First-principles data

CrRu2 (space group No. 12), +1.2% biaxial strain parallel to (001)
functional: r²SCAN
DOS within ~0.2 eV of E_F: 0.986 states/eV per atom
energy difference ΔE with respect to the unstrained lattice: 6.089 meV atom⁻¹
average in-plane normal stress (+ tensile, − compressive): 6.311 GPa